First-principles data

According to r2SCAN+rVV10, orthorhombic Ge4Se9 [Pca21, orthorhombic] has an elastic stiffness C44 of 5.3 GPa, an elastic stiffness C55 of 5.1 GPa and an elastic stiffness C66 of 15.3 GPa.
According to r2SCAN+rVV10, monoclinic In3ScY2Te6 [C2/m, monoclinic] has an elastic stiffness C11 of 63.8 GPa, an elastic stiffness C12 of 16.1 GPa, an elastic stiffness C13 of 22.5 GPa, an elastic stiffness C22 of 64.0 GPa, an elastic stiffness C23 of 22.4 GPa and an elastic stiffness C33 of 56.9 GPa.
According to r2SCAN meta-GGA, triclinic Ni2Sr13 [P-1, triclinic] has an elastic stiffness C11 of 26.5 GPa, an elastic stiffness C12 of 6.9 GPa, an elastic stiffness C13 of 7.3 GPa, an elastic stiffness C22 of 24.3 GPa, an elastic stiffness C23 of 10.1 GPa and an elastic stiffness C33 of 24.4 GPa.
According to r2SCAN meta-GGA, Y3Mg3Ir2Ag [P-62m] has an elastic stiffness C11 of 122 GPa, an elastic stiffness C12 of 63.3 GPa, an elastic stiffness C13 of 70.6 GPa, an elastic stiffness C33 of 118 GPa and an elastic stiffness C44 of 37.1 GPa.